Compound & Symmetry & Case & Functional & Remark & Result \\
\hline
monoclinic Y$_{4}$AgSeS$_{2}$ & P2/m & neutral selenium-on-silver antisite (Se$_{\mathrm{Ag}}$), supercell size: 32 atoms & DFT-r2SCAN & - & near-Fermi-level density of states (DOS, window half-width ≈ 0.4 eV) 0.467 states/eV per atom \\
rhombohedral LiOsF$_{6}$ & R$\bar{3}$ & substitutional chlorine impurity at the fluorine site (Cl$_{\mathrm{F}}$), x_Cl = 16.7% & DFT-PBEsol & doubtful & calculated width of the largest electronic gap close to E$_{F}$ 1.639 eV \\
CrPO5 & P4/n & sheet, 1 layer & r²SCAN+rVV10 & - & conduction band minimum below the vacuum level 5.65 eV \\
tetragonal NpOSe & P4/nmm & (1 0 0) face, slab thickness = 5.7 Å & DFT-PBEsol & - & net magnetization 1.00 μB per atom \\
monoclinic K$_{2}$MoO$_{3}$S & C2/m & neutral oxygen vacancy defect (Vac$_{\mathrm{O}}$) (2-fold site), 28-atom host supercell, chemical potentials taken from the elemental phases & mBEEF & doubtful: it includes the strain energy of another functional's geometry & defect formation energy 5.17 eV \\
orthorhombic Ag$_{4}$Zn$_{2}$Al & Cmmm & - & DFT-HSE06 & doubtful & near-Fermi-level density of states (DOS, window half-width ≈ 0.4 eV) 0.230 states/eV per atom \\
Cs2MoOCl5 & I4mm & S substituting for O, 1 in 4 & DFT-PBEsol & - & calculated energy separation between the highest filled and lowest empty states 0.532 eV \\
trigonal ordered Cd$_{0.5}$Hg$_{0.5}$Te & P3m1 & substitutional copper impurity at the cadmium site (Cu$_{\mathrm{Cd}}$) (site 3 of 3), 1/9 substitution & DFT-HSE06 & doubtful: it includes the strain energy of another functional's geometry & substitutional energy 1.42 eV \\